DFT results

rhombohedral LiPd4HgAl2 (R-3m, No. 166) by PET-OMat-S (machine-learned potential) -> volume per atom 15.4 Å^3/atom